First-principles data

Dy2MgSiO6 (P2_1/c, No. 14) by r2SCAN (remark: 4f moments left out) => net magnetization 0.00 μ_B/atom
LiBa2OsO6 (Fm-3m, No. 225) by r2SCAN+U => net magnetization 0.10 μ_B/atom